Relaxed structures from a DFT study of these cases:
- a Si vacancy with added H near the interface of SiO2 on Si(001) (model 2)
- a Si vacancy near the interface of SiO2 on Si(001) (model 2)

They can include metastable forms and reference structures, such as a clean host or a free molecule. Learned potentials proposed many of the starting structures, and made any amorphous part.

A periodic cell (H7O84Si166, charge +1), relaxed in HSE06:
257
Lattice="12.1738 0 0 0 12.1738 0 0.0833 -0.0539 29.9199" pbc="T T T"
H 12.088 8.136 0.085
Si 9.026 6.916 0.23
Si 7.024 10.723 0.565
Si 4.106 5.236 0.673
O 7.818 7.898 0.704
Si 0.911 0.394 0.867
O 8.578 5.545 0.963
Si 10.045 2.993 1.134
O 3.892 6.781 1.095
Si 11.122 7.726 1.117
H 3.506 1.203 1.183
Si 4.895 1.729 1.249
Si 0.005 4.082 1.241
O 2.024 11.413 1.186
Si 10.894 11.623 1.312
O 2.965 9.078 1.918
Si 7.296 8.821 1.969
Si 6.138 0.027 2.238
Si 1.109 2.324 2.332
Si 8.717 4.571 2.27
Si 4.728 3.738 2.379
Si 3.529 7.632 2.437
Si 9.904 1.132 2.524
Si 12.024 6.047 2.491
Si 10.97 9.624 2.498
Si 2.495 10.542 2.482
Si 5.569 7.987 3.537
Si 6.716 4.242 3.566
Si 4.34 11.473 3.637
Si 7.91 0.638 3.669
Si 2.945 2.989 3.693
Si 1.774 6.657 3.717
Si 9.008 9.165 3.652
Si 11.627 1.799 3.911
Si 10.252 5.442 3.855
Si 0.613 10.2 3.853
Si 6.105 6.102 4.915
Si 3.657 1.142 4.991
Si 7.277 2.446 5.026
Si 4.919 9.695 5.044
Si 8.47 10.97 5.048
Si 2.368 4.818 5.062
Si 9.612 7.332 5.076
Si 10.941 3.637 5.19
Si 1.202 8.407 5.186
Si 0.024 12.084 5.155
Si 4.264 5.456 6.321
Si 1.876 0.54 6.435
Si 5.454 1.79 6.386
Si 7.824 6.679 6.427
Si 3.081 9.072 6.42
Si 6.683 10.334 6.434
Si 10.312 11.516 6.433
Si 9.078 3.013 6.454
Si 0.595 4.253 6.501
Si 11.482 7.868 6.452
Si 4.85 3.635 7.729
Si 9.703 1.172 7.785
Si 1.223 2.377 7.78
Si 8.461 4.853 7.79
Si 12.117 6.069 7.832
Si 3.652 7.247 7.756
Si 7.25 8.503 7.792
Si 10.92 9.704 7.807
Si 2.462 10.896 7.793
Si 6.054 12.139 7.783
Si 7.882 0.556 9.135
Si 11.558 1.761 9.125
Si 3.039 3.011 9.125
Si 6.639 4.237 9.149
Si 1.808 6.693 9.13
Si 5.425 7.895 9.148
Si 9.087 9.086 9.137
Si 0.615 10.303 9.136
Si 10.287 5.445 9.162
Si 4.255 11.502 9.18
Si 3.644 1.178 10.502
Si 7.252 2.379 10.479
Si 10.908 3.583 10.463
Si 2.414 4.849 10.459
Si 6.05 6.093 10.498
Si 9.703 7.289 10.511
Si 1.208 8.5 10.532
Si 8.497 10.911 10.492
Si 12.164 12.114 10.509
Si 4.805 9.669 10.576
Si 9.083 2.947 11.813
Si 0.564 4.26 11.773
Si 4.216 5.48 11.841
Si 6.667 10.332 11.843
Si 1.857 0.498 11.871
Si 5.448 1.753 11.894
Si 7.867 6.721 11.851
Si 11.53 7.917 11.862
Si 10.34 11.47 11.857
Si 2.983 9.034 11.996
Si 1.165 2.42 13.09
Si 8.434 4.81 13.072
Si 9.678 1.103 13.171
Si 4.921 3.707 13.195
Si 12.09 6.056 13.152
Si 7.316 8.582 13.227
Si 10.966 9.705 13.313
Si 6.024 12.094 13.266
Si 3.563 7.15 13.369
Si 2.406 10.887 13.368
Si 3.15 2.703 14.25
Si 11.548 1.754 14.415
Si 10.211 5.423 14.4
Si 5.5 7.916 14.536
Si 7.87 0.488 14.579
Si 6.744 4.278 14.586
Si 1.631 6.434 14.692
Si 9.124 9.175 14.688
Si 4.267 11.441 14.726
Si 0.585 10.297 14.773
Si 11.013 3.632 15.669
Si 7.453 2.417 15.82
H 3.862 5.449 15.835
Si 9.468 7.14 15.83
Si 6.472 6.255 15.882
Si 12.146 0.127 15.977
Si 3.7 1.244 15.957
Si 1.139 8.333 16.062
Si 4.886 9.566 16.126
Si 8.517 10.993 16.154
Si 0.786 4.734 16.431
O 7.975 6.694 16.465
Si 4.422 6.152 17.042
Si 9.415 2.65 17.129
Si 10.125 0.322 17.22
Si 5.622 1.989 17.174
Si 11.461 7.271 17.185
Si 1.756 1.021 17.253
Si 3.244 8.244 17.293
O 12.186 5.827 17.397
Si 6.775 9.986 17.536
O 5.387 3.379 17.97
Si 1.539 3.236 18.143
H 2.142 0.05 18.303
O 5.923 0.87 18.293
O 9.094 3.437 18.547
Si 4.351 4.443 18.605
O 11.133 7.679 18.71
O 2.946 3.675 18.833
O 3.054 8.479 18.904
O 10.271 10.131 18.864
Si 6.039 11.611 19.019
O 0.408 3.381 19.31
Si 10.625 11.648 19.326
Si 7.187 8.503 19.446
O 6.302 7.124 19.509
Si 10.281 8.7 19.598
O 8.761 8.177 19.729
O 4.598 11.248 19.652
O 12.165 11.791 19.83
O 4.917 4.93 20.03
Si 8.973 3.214 20.154
O 7.111 11.707 20.227
O 8.049 1.927 20.423
Si 2.971 8.274 20.513
Si 5.425 6.334 20.646
H 6.692 9.3 20.587
O 9.698 12.052 20.589
O 10.442 2.889 20.719
O 2.445 -0.013 20.767
Si 12.037 3.061 20.807
O 1.466 7.843 20.916
Si 8.222 0.422 20.978
O 8.32 4.457 20.96
O 4.11 7.22 20.999
O 11.109 8.926 20.953
Si 3.717 11.193 21.001
Si 0.874 0.153 21.093
O 3.233 9.68 21.24
O 0.551 1.707 21.328
Si 0.091 8.107 21.739
O 0.162 4.2 21.889
O 6.36 5.935 21.905
O 11.58 6.685 22.003
Si 7.404 4.743 22.285
O 4.594 11.612 22.274
H 8.053 0.337 22.428
O 0.575 11.5 22.422
O 6.662 3.366 22.715
Si 11.996 5.413 22.886
O 0.364 8.964 23.079
O 8.288 5.194 23.565
Si 0.101 10.485 23.566
O 5.023 1.544 23.67
O 1.143 5.793 23.708
Si 4.652 -0.012 23.787
O 10.71 10.793 23.823
O 10.846 5.164 23.969
Si 6.132 2.63 24.06
O 3.214 11.965 24.488
Si 9.446 4.759 24.618
O 5.76 11.402 24.661
O 9.536 3.154 24.791
O 8.226 10.595 24.808
O 7.315 1.862 24.863
O 5.589 6.343 24.939
O 0.97 10.705 24.914
O 5.448 3.741 24.991
O 3.209 5.234 25.019
O 6.319 8.867 24.963
Si 9.728 11.093 25.068
Si 1.624 5.401 25.185
O 9.63 0.527 25.289
Si 6.745 10.365 25.38
Si 8.808 1.905 25.495
Si 4.723 5.083 25.47
O 0.951 3.977 25.611
Si 2.415 11.065 25.553
Si 6.027 7.58 25.876
O 3.268 9.74 25.92
O 9.212 5.475 26.059
O 1.238 6.608 26.2
O 10.326 10.185 26.256
O 2.909 2.509 26.512
O 7.35 7.214 26.727
Si 1.371 2.919 26.77
O 0.453 1.562 26.86
O 4.82 7.893 26.9
O 6.676 10.508 27.01
O 2.199 11.82 26.963
O 8.732 2.209 27.076
O 4.745 5.112 27.086
H 3.596 2.56 27.181
Si 8.266 6.004 27.27
Si 3.712 8.986 27.29
O 12.018 8.498 27.522
Si 1.078 7.415 27.595
Si 11.144 9.876 27.6
Si 0.908 0.245 27.72
O 7.303 4.782 27.747
O 2.419 8.267 27.933
O 12.039 11.199 27.877
O 5.435 2.88 28.098
Si 5.768 4.474 28.139
O 1.16 3.694 28.156
O 5.492 0.256 28.3
O 4.424 10.009 28.338
Si 5.829 10.833 28.38
O 9.11 6.563 28.542
O 9.289 0.144 28.55
Si 8.854 1.702 28.585
O 0.903 6.269 28.745
O 10.024 9.789 28.792
Si 5.847 1.64 29.067
O 1.237 0.752 29.226
O 7.435 1.773 29.349
Si 1.296 4.783 29.314
O 9.841 2.639 29.451
O 5.465 5.099 29.591
Si 9.395 11.078 29.62
O 2.851 4.728 29.806

A periodic cell (H7O84Si166, charge +1), relaxed in HSE06:
257
Lattice="12.1738 0 0 0 12.1738 0 0.0833 -0.0539 29.9199" pbc="T T T"
H 12.096 8.142 0.079
Si 9.037 6.926 0.224
Si 7.026 10.735 0.567
Si 4.123 5.246 0.679
O 7.832 7.911 0.696
Si 0.926 0.397 0.861
O 8.59 5.554 0.952
Si 10.057 2.999 1.117
O 3.911 6.793 1.095
Si 11.135 7.731 1.114
H 3.52 1.213 1.179
Si 0.021 4.088 1.235
O 2.039 11.417 1.185
Si 4.907 1.742 1.252
Si 10.904 11.629 1.299
O 2.986 9.084 1.918
Si 7.31 8.828 1.969
Si 6.148 0.037 2.242
Si 1.124 2.327 2.327
Si 8.731 4.575 2.258
Si 4.74 3.747 2.386
Si 3.547 7.637 2.441
Si 9.918 1.139 2.515
Si 12.039 6.051 2.488
Si 10.984 9.632 2.491
Si 2.51 10.546 2.484
Si 5.588 7.987 3.54
Si 6.735 4.243 3.565
Si 4.354 11.476 3.643
Si 7.929 0.64 3.669
Si 2.959 2.988 3.697
Si 1.791 6.657 3.716
Si 9.026 9.168 3.65
Si 10.266 5.438 3.849
Si 11.642 1.799 3.907
Si 0.63 10.199 3.85
Si 6.127 6.101 4.919
Si 3.675 1.143 4.998
Si 7.296 2.446 5.029
Si 4.941 9.694 5.047
Si 2.384 4.818 5.064
Si 9.631 7.328 5.072
Si 8.491 10.97 5.051
Si 10.959 3.636 5.19
Si 1.22 8.405 5.186
Si 0.045 12.083 5.152
Si 4.285 5.449 6.322
Si 1.893 0.538 6.44
Si 5.477 1.784 6.392
Si 7.849 6.675 6.431
Si 3.101 9.066 6.422
Si 6.706 10.328 6.439
Si 10.34 11.511 6.434
Si 9.099 3.01 6.459
Si 0.614 4.249 6.504
Si 11.501 7.857 6.45
Si 4.873 3.63 7.734
Si 9.733 1.166 7.785
Si 1.246 2.376 7.788
Si 8.487 4.85 7.799
Si 12.14 6.062 7.84
Si 3.672 7.238 7.758
Si 7.273 8.495 7.801
Si 10.946 9.69 7.805
Si 2.485 10.889 7.795
Si 6.079 12.129 7.79
Si 7.918 0.545 9.133
Si 11.58 1.76 9.135
Si 3.067 3.001 9.134
Si 1.836 6.675 9.141
Si 9.116 9.075 9.145
Si 0.637 10.287 9.135
Si 6.665 4.227 9.154
Si 10.317 5.434 9.176
Si 5.446 7.879 9.154
Si 4.276 11.495 9.187
Si 3.676 1.169 10.511
Si 7.284 2.361 10.47
Si 10.944 3.582 10.492
Si 2.445 4.835 10.478
Si 6.061 6.076 10.511
Si 9.732 7.279 10.524
Si 1.239 8.485 10.538
Si 8.529 10.899 10.501
Si 12.2 12.102 10.497
Si 4.821 9.652 10.578
Si 9.1 2.943 11.819
Si 0.615 4.222 11.811
Si 6.685 10.32 11.838
Si 1.864 0.507 11.862
Si 5.497 1.768 11.885
Si 4.249 5.437 11.879
Si 7.886 6.705 11.854
Si 11.567 7.904 11.876
Si 10.38 11.473 11.855
Si 3.008 9.014 12.017
Si 1.256 2.381 13.118
Si 8.443 4.803 13.093
Si 9.718 1.106 13.177
Si 4.926 3.632 13.211
Si 12.139 6.041 13.165
Si 7.329 8.566 13.22
Si 6.052 12.09 13.242
Si 11.018 9.711 13.314
Si 2.43 10.889 13.348
Si 3.582 7.112 13.397
Si 11.594 1.776 14.405
Si 10.244 5.411 14.388
Si 3.117 2.885 14.467
Si 7.894 0.484 14.558
Si 6.739 4.253 14.606
Si 5.516 7.895 14.555
Si 9.152 9.181 14.647
Si 4.285 11.461 14.699
Si 1.636 6.472 14.759
Si 0.631 10.327 14.791
H 2.758 3.991 15.414
Si 11.04 3.636 15.681
Si 7.468 2.389 15.834
Si 9.535 7.163 15.773
Si 3.734 1.195 15.944
Si 6.554 6.266 15.885
Si 12.185 0.158 15.983
Si 1.185 8.368 16.099
Si 4.889 9.603 16.069
Si 8.566 10.992 16.12
O 8.055 6.718 16.45
Si 0.768 4.814 16.47
Si 9.434 2.621 17.129
Si 10.166 0.291 17.229
Si 5.623 1.938 17.176
Si 11.466 7.33 17.179
Si 1.795 1.065 17.257
Si 3.314 8.337 17.346
O 12.134 5.873 17.452
Si 6.762 10.042 17.458
Si 4.952 6.501 17.641
O 5.36 3.367 17.927
Si 1.521 3.298 18.117
H 2.083 0.141 18.377
O 5.955 0.891 18.369
O 9.065 3.391 18.551
Si 4.398 4.433 18.631
O 11.035 7.759 18.674
O 2.927 3.825 18.765
O 3.049 8.64 18.943
O 9.973 10.117 19.01
Si 6.068 11.608 19.042
O 5.962 7.023 19.174
Si 7.05 8.444 19.247
O 0.437 3.383 19.34
Si 10.566 11.593 19.354
O 8.574 8.009 19.628
Si 10.088 8.633 19.609
O 4.64 11.212 19.684
O 12.128 11.579 19.827
O 4.905 4.792 20.139
Si 8.954 3.204 20.157
O 7.177 11.648 20.224
O 8.018 1.936 20.492
Si 2.911 8.333 20.526
H 6.454 9.018 20.473
O 9.738 -0.024 20.632
Si 5.299 6.27 20.631
O 10.43 2.926 20.725
O 2.421 12.069 20.725
Si 12.033 3.002 20.807
O 8.292 4.474 20.923
O 3.993 7.159 20.937
O 1.376 7.981 20.862
Si 0.843 0.032 21.046
Si 8.228 0.421 21.009
O 10.88 8.775 20.999
Si 3.734 11.178 21.02
O 0.476 1.581 21.235
O 3.316 9.651 21.34
Si 12.156 8.062 21.707
O 6.414 6.069 21.769
O 11.653 6.554 21.888
O 0.204 4.056 21.968
Si 7.397 4.814 22.241
O 4.595 11.684 22.268
O 0.588 11.402 22.398
H 8.027 0.302 22.453
O 6.575 3.496 22.706
Si 12.027 5.343 22.869
O 0.219 8.891 23.071
O 8.289 5.26 23.514
Si 0.065 10.431 23.558
O 5 1.601 23.67
O 1.152 5.779 23.697
Si 4.636 0.04 23.791
O 10.695 10.823 23.819
O 10.842 5.192 23.936
Si 6.104 2.697 24.048
O 3.19 11.983 24.466
Si 9.437 4.807 24.587
O 5.747 11.452 24.662
O 7.312 1.921 24.806
O 9.516 3.203 24.767
O 8.209 10.631 24.805
O 5.586 6.375 24.941
O 0.977 10.634 24.879
O 5.436 3.777 25.023
O 3.206 5.273 25.037
O 6.3 8.906 24.956
Si 9.712 11.129 25.062
Si 1.617 5.417 25.189
O 9.613 0.568 25.257
Si 6.727 10.405 25.38
Si 8.793 1.947 25.47
Si 4.716 5.124 25.495
Si 2.405 11.057 25.524
O 0.953 3.989 25.612
Si 6.025 7.619 25.876
O 3.291 9.758 25.899
O 9.198 5.524 26.023
O 1.21 6.632 26.183
O 10.317 10.222 26.248
O 2.912 2.512 26.505
O 7.354 7.257 26.718
Si 1.377 2.93 26.772
O 0.453 1.578 26.862
O 4.823 7.919 26.907
O 2.171 11.814 26.927
O 6.661 10.535 27.007
O 8.717 2.229 27.054
O 4.74 5.153 27.107
H 3.605 2.58 27.166
Si 8.266 6.039 27.255
Si 3.71 9.012 27.284
O 12.003 8.516 27.512
Si 1.067 7.437 27.585
Si 11.13 9.896 27.593
Si 0.905 0.253 27.713
O 7.301 4.814 27.722
O 2.407 8.296 27.906
O 12.026 11.217 27.874
O 5.437 2.905 28.092
Si 5.775 4.498 28.143
O 1.18 3.711 28.154
O 5.49 0.282 28.299
O 4.411 10.039 28.334
Si 5.822 10.857 28.385
O 9.28 0.161 28.535
O 9.115 6.581 28.53
Si 8.854 1.721 28.567
O 0.916 6.284 28.731
O 10.008 9.804 28.779
Si 5.849 1.666 29.066
O 1.259 0.748 29.216
O 7.439 1.804 29.334
Si 1.313 4.802 29.313
O 9.852 2.65 29.43
O 5.489 5.11 29.602
Si 9.39 11.098 29.613
O 2.87 4.75 29.799

A periodic cell (H7O84Si166, net moment 1 μB), relaxed in HSE06:
257
Lattice="12.1738 0 0 0 12.1738 0 0.0833 -0.0539 29.9199" pbc="T T T"
H 12.077 8.13 0.083
Si 9.025 6.908 0.233
Si 7.026 10.716 0.571
Si 4.105 5.226 0.676
O 7.816 7.891 0.703
Si 0.911 0.389 0.872
O 8.576 5.535 0.959
Si 10.044 2.986 1.137
O 3.885 6.771 1.094
Si 11.119 7.719 1.122
H 3.508 1.197 1.174
Si 0.005 4.076 1.248
O 2.025 11.406 1.186
Si 4.896 1.722 1.252
Si 10.895 11.616 1.315
O 2.966 9.071 1.914
Si 7.296 8.812 1.974
Si 6.136 0.019 2.243
Si 1.109 2.317 2.338
Si 8.715 4.563 2.271
Si 4.727 3.73 2.383
Si 3.527 7.624 2.438
Si 9.902 1.125 2.527
Si 12.024 6.042 2.496
Si 10.969 9.618 2.502
Si 2.494 10.534 2.485
Si 5.567 7.978 3.539
Si 6.715 4.236 3.569
Si 4.337 11.465 3.642
Si 7.908 0.632 3.674
Si 2.945 2.982 3.7
Si 1.774 6.651 3.722
Si 9.007 9.159 3.656
Si 11.626 1.792 3.916
Si 10.248 5.434 3.856
Si 0.614 10.192 3.856
Si 6.103 6.095 4.92
Si 3.657 1.136 4.997
Si 7.275 2.441 5.031
Si 4.918 9.686 5.048
Si 2.366 4.812 5.067
Si 9.609 7.322 5.077
Si 8.468 10.963 5.053
Si 10.94 3.631 5.194
Si 1.201 8.4 5.192
Si 0.025 12.077 5.158
Si 4.263 5.449 6.327
Si 1.875 0.535 6.441
Si 5.453 1.785 6.393
Si 7.823 6.672 6.432
Si 3.08 9.066 6.427
Si 6.68 10.327 6.439
Si 10.313 11.509 6.435
Si 9.077 3.008 6.46
Si 0.594 4.247 6.506
Si 11.478 7.857 6.453
Si 4.847 3.63 7.738
Si 9.705 1.165 7.787
Si 1.224 2.373 7.788
Si 8.459 4.847 7.797
Si 12.117 6.062 7.838
Si 3.65 7.24 7.763
Si 7.246 8.495 7.799
Si 10.917 9.692 7.804
Si 2.462 10.89 7.799
Si 6.053 12.132 7.788
Si 7.883 0.556 9.135
Si 11.557 1.755 9.131
Si 3.038 3.006 9.137
Si 1.808 6.683 9.141
Si 9.085 9.081 9.141
Si 0.606 10.293 9.132
Si 6.639 4.23 9.156
Si 10.288 5.436 9.168
Si 5.422 7.886 9.158
Si 4.252 11.504 9.188
Si 3.645 1.175 10.516
Si 7.242 2.367 10.483
Si 10.913 3.579 10.473
Si 2.413 4.844 10.476
Si 6.042 6.082 10.509
Si 9.703 7.285 10.513
Si 1.208 8.498 10.534
Si 8.493 10.908 10.493
Si 12.17 12.102 10.503
Si 4.801 9.666 10.579
Si 9.077 2.944 11.808
Si 0.569 4.235 11.795
Si 6.661 10.339 11.845
Si 1.838 0.511 11.869
Si 5.444 1.784 11.909
Si 4.22 5.458 11.866
Si 7.867 6.716 11.852
Si 11.531 7.914 11.867
Si 10.339 11.472 11.852
Si 2.979 9.04 12.003
Si 1.21 2.401 13.103
Si 8.428 4.804 13.076
Si 9.676 1.103 13.17
Si 4.861 3.666 13.231
Si 12.095 6.052 13.152
Si 7.313 8.583 13.22
Si 10.969 9.71 13.312
Si 6.013 12.104 13.261
Si 3.56 7.15 13.365
Si 2.408 10.902 13.363
Si 11.556 1.771 14.385
Si 10.211 5.421 14.397
Si 3.025 2.952 14.467
Si 5.499 7.917 14.532
Si 7.861 0.496 14.571
Si 6.715 4.276 14.568
Si 1.63 6.454 14.701
Si 9.121 9.179 14.679
Si 4.258 11.474 14.736
Si 0.585 10.32 14.771
Si 11.037 3.636 15.661
Si 7.443 2.426 15.817
H 3.854 5.447 15.827
Si 9.464 7.143 15.819
Si 3.692 1.27 15.933
Si 6.471 6.25 15.868
Si 12.153 0.157 15.963
Si 1.131 8.356 16.057
Si 4.88 9.579 16.102
Si 8.518 11.003 16.142
Si 0.821 4.75 16.404
O 7.971 6.698 16.459
Si 4.417 6.161 17.026
Si 9.419 2.659 17.108
Si 10.131 0.333 17.203
Si 1.772 1.035 17.248
Si 5.6 1.989 17.167
Si 11.459 7.272 17.171
Si 3.243 8.256 17.275
O 12.178 5.827 17.371
Si 6.767 9.998 17.519
O 5.388 3.387 17.966
Si 1.546 3.257 18.12
H 2.09 0.068 18.323
O 5.931 0.889 18.305
O 9.096 3.437 18.538
Si 4.35 4.452 18.59
O 11.123 7.666 18.704
O 2.945 3.69 18.838
O 10.298 10.133 18.844
O 3.064 8.489 18.895
Si 6.042 11.622 19.006
O 0.413 3.401 19.297
Si 10.635 11.654 19.304
Si 7.184 8.521 19.429
O 6.318 7.13 19.503
Si 10.287 8.705 19.582
O 8.76 8.209 19.73
O 4.604 11.257 19.654
O 12.171 11.79 19.833
O 4.922 4.939 20.019
Si 8.98 3.214 20.14
O 7.114 11.707 20.219
O 8.061 1.927 20.427
Si 2.98 8.279 20.498
Si 5.434 6.341 20.63
H 6.676 9.306 20.574
O 9.705 12.044 20.574
O 10.449 2.901 20.715
O 2.451 -0.004 20.782
Si 12.045 3.075 20.786
O 1.476 7.84 20.907
O 11.117 8.928 20.94
Si 8.231 0.416 20.963
O 8.323 4.455 20.954
O 4.123 7.232 20.993
Si 3.72 11.196 20.996
Si 0.877 0.166 21.086
O 3.229 9.685 21.234
O 0.557 1.721 21.315
Si 0.101 8.115 21.723
O 0.167 4.207 21.883
O 6.362 5.936 21.899
O 11.588 6.696 22.009
Si 7.406 4.743 22.272
O 4.597 11.603 22.279
H 8.066 0.326 22.415
O 0.572 11.528 22.427
O 6.662 3.367 22.712
Si 11.999 5.417 22.879
O 0.377 8.978 23.06
O 8.288 5.189 23.56
Si 0.107 10.494 23.555
O 5.03 1.54 23.671
O 1.143 5.79 23.712
Si 4.657 -0.017 23.786
O 10.714 10.788 23.823
O 10.847 5.165 23.964
Si 6.137 2.629 24.055
O 3.221 11.968 24.495
Si 9.448 4.758 24.611
O 5.764 11.399 24.666
O 9.543 3.154 24.793
O 8.231 10.589 24.811
O 7.321 1.865 24.862
O 5.589 6.34 24.939
O 0.974 10.707 24.909
O 5.449 3.737 24.99
O 3.21 5.226 25.022
O 6.322 8.863 24.965
Si 9.733 11.09 25.066
Si 1.624 5.395 25.187
O 9.633 0.524 25.287
Si 6.749 10.361 25.383
Si 8.813 1.904 25.494
Si 4.724 5.078 25.469
O 0.955 3.969 25.613
Si 2.417 11.064 25.552
Si 6.027 7.577 25.876
O 3.268 9.738 25.919
O 9.21 5.473 26.055
O 1.24 6.6 26.205
O 10.332 10.183 26.256
O 2.909 2.505 26.528
O 7.349 7.208 26.729
Si 1.37 2.915 26.777
O 0.454 1.556 26.864
O 4.82 7.89 26.899
O 6.679 10.501 27.013
O 2.2 11.814 26.965
O 8.739 2.204 27.075
O 4.747 5.107 27.085
H 3.601 2.564 27.19
Si 8.267 5.998 27.269
Si 3.713 8.984 27.289
O 12.019 8.493 27.522
Si 1.08 7.41 27.599
Si 11.145 9.871 27.601
Si 0.911 0.24 27.724
O 7.303 4.776 27.746
O 2.42 8.265 27.932
O 12.042 11.193 27.879
O 5.435 2.873 28.098
Si 5.768 4.468 28.14
O 1.147 3.694 28.158
O 5.498 0.251 28.3
O 4.426 10.007 28.337
Si 5.834 10.827 28.385
O 9.11 6.557 28.542
O 9.288 0.138 28.55
Si 8.858 1.696 28.586
O 0.908 6.267 28.75
O 10.024 9.784 28.791
Si 5.849 1.634 29.07
O 1.239 0.746 29.229
O 7.438 1.772 29.346
Si 1.294 4.778 29.322
O 9.846 2.632 29.451
O 5.464 5.094 29.59
Si 9.396 11.073 29.624
O 2.854 4.717 29.799
